DFT results

When InBi₃STe₅ [Cm, No. 8] is calculated with optB88-vdW, the formation energy from the elements is -0.27 eV per atom.